Calculated properties

Ge in place of one Rh atom 2.2 Å below the stepped Rh(211) surface; rev-vdW-DF2; perpendicular height of germanium measured from the outermost atoms of the clean surface -2.24 angstrom; deviation of the germanium atom from the regular lattice position 0.02 angstrom; minimum Ge–Rh interatomic distance 2.57 angstrom; net Bader charge of Ge 0.55 e; maximum host-atom displacement 0.05 angstrom
P2O5-SiO2 glass with an atomic ratio Si:P of 8:1 (model composition Si32P4O74), one Cl2 molecule, at the migration bottleneck of one glass model, inside a ring with 9 Si, 1 P and 10 O members, centred 1.9 Å from the nearest atom before gas insertion, tightest contact 2.76 Å from guest Cl to host O; r2SCAN+rVV10 (remark: the glass is a bond-switching model); length of the jump through the saddle point 3.8 angstrom; greatest start-to-end displacement of an atom of the glass matrix in the activated hop 0.7 angstrom; barrier height of that single hop above the higher of its two minima, at coarser numerical settings 0.25 eV; ΔE‡ for that one hop from the deeper to the shallower site (coarser settings) 1.56 eV
GaN (P6_3mc, no. 186), hexagonal wurtzite, shear plane (10-11), shear direction [-12-10], cell otherwise free to deform; DFT-r2SCAN; stored elastic energy under 1.4% shear deformation 0.8 meV per atom; stored elastic energy under 3.5% shear deformation 4.7 meV per atom; stored elastic energy under 7% shear deformation 19.0 meV per atom; stored elastic energy under 10.5% shear deformation 42.4 meV per atom; stored elastic energy under 14% shear deformation 74.6 meV per atom; stored elastic energy under 17.5% shear deformation 114.9 meV per atom
extra W atom at an in-layer interstitial site of free-standing ML 2H-WSe2 at 2% tensile biaxial strain; rev-vdW-DF2 (remark: the same atoms are lower as another defect; such values missed their lab check); (+1/0) level relative to the valence band maximum 0.25 eV; (+1/0) level's depth below the conduction band minimum 1.11 eV; (+1/0) charge transition level relative to the vacuum level -5.15 eV; (0/-1) level relative to the valence band maximum 1.52 eV; (0/-1) level's depth below the conduction band minimum -0.16 eV; (0/-1) charge transition level relative to the vacuum level -3.88 eV
gaseous TMDSO⁺, doublet, cation of: 1,1,3,3-tetramethyldisiloxane; ωB97X-D3(BJ); E_ZPE 4.578 eV
Re(0001) with a terrace O density of 8.6 per nm², etch step *ReO2 + *O → ReO3(g) (the Re is an adatom, and takes O from the terrace), surface area of 1.05 nm² per cell; transition-state theory on r2SCAN+rVV10 (remark: not checked against measurements; a higher saddle may lie on the way; the products lie above the transition state); log10 of the first-order rate constant k (s⁻¹) for crossing the barrier at 25 °C -9.3; log10 of the first-order rate constant k (s⁻¹) for crossing the barrier at 250 °C 0.4; log10 of the first-order rate constant k (s⁻¹) for crossing the barrier at 600 °C 5.6
clean Cu(111), reaction HfCp(NMe2)3 → C11H22HfN3* + H* (by C-H scission; HfCp(NMe2)3 = (cyclopentadienyl)tris(dimethylamido)hafnium) at a full inhibitor layer of acetic acid (bound by AcOH → C2H3O2* + ½ H2; 6.7 per nm²), less one molecule per cell,, A = 1.48 nm² per cell; r2SCAN+rVV10 (remark: not checked against measurements; a product has no bond to the surface, and might desorb); reaction energy to the adsorbed products, relative to the separated reactants 0.15 eV
the gas-phase reaction Ru(C6H6) + C6H5OH → RuH(OC6H5)(C6H6), second reactant: a molecular model of a phenolic hydroxyl; surface modeled: an oxidised carbon mask, or a resist; ωB97X-D3(BJ) (ωB97X-V for some structures); molar reaction entropy Δ_rS at T = 298 K and p = 1 bar -179.1 J/(mol K); ΔZPE of reaction -0.3 kJ/mol
near-interface oxygen vacancy in a-Al2O3/a-In3GaZn2O8, a-In3GaZn2O8 side of interface 1, d = 1.3 Å; HISS (remark: one site in one model; shallow levels aren't counted; a nearby site is lower; a lower state of another sort isn't counted; a lower structure may be missing); q for E_VBM ≤ E_F ≤ E_CBM in a-In3GaZn2O8 2 e
H-terminated Si(111) (initially one H per surface Si) with 7.8 H atoms per nm² replaced by Cl, recoil ejection of SiCl from the surface, single trajectory, recoil energy 8.435 eV, whole SiCl group kicked along the outward surface normal, 3 Si–Si bonds to the surface, group's Si atom 2.06 Å below the topmost atom, 1.15 nm² cell, 0 K; r2SCAN molecular dynamics; restoring force on the SiCl group at t = 10.16 fs 3.18 eV/Å; restoring force on the SiCl group at t = 21.43 fs 4.51 eV/Å; restoring force on the SiCl group at t = 36.61 fs 3.81 eV/Å; restoring force on the SiCl group at t = 53.55 fs 1.89 eV/Å; restoring force on the SiCl group at t = 78.44 fs 1.10 eV/Å; restoring force on the SiCl group at t = 106.33 fs 0.57 eV/Å
clean Mo(110), reaction hexyne → C6H9* + H* (by C-H scission; hexyne = 3-hexyne), A = 1.12 nm² per cell; RPBE//r2SCAN+rVV10 (remark: r2SCAN+rVV10 missed its lab check on barriers); E_a from the adsorbed state 0.54 eV; TS energy relative to separated reactants -2.06 eV
4H-SiC (P6_3mc, no. 186), N-F pair (N(C)–F(C)), 4H polytype, charge +1, spin 1/2, on the hexagonal site of C and the quasi-cubic site of C, about C1 symmetry; DD-PBE0 on HSE06 geometries (remark: this charge is never the stable one); sum of C atomic spin populations 0.26 electrons; sum of F atomic spin populations 0.05 electrons; sum of N atomic spin populations 0.00 electrons; sum of Si atomic spin populations 0.69 electrons